Computed values

Formula, Symmetry, Method, Bulk modulus B [GPa]
monoclinic V2CrO6, "Pc, #7", r²SCAN+U, 173
CrTc2O2F7, C2, r²SCAN+U, 39
orthorhombic Sn2Se3, "Pnma, #62", r²SCAN+rVV10, 28
orthorhombic IrNiO4, "Cmmm, #65", r²SCAN+U, 191
orthorhombic IrMnB, "Pmc2_1, #26", DFT-r2SCAN, 226
cubic Ca3PN, "Pm-3m, #221", DFT-r2SCAN, 69
YMgFeCo3, R3m, DFT-r2SCAN, 117
NiAl3O5, P2/m, r²SCAN+U, 158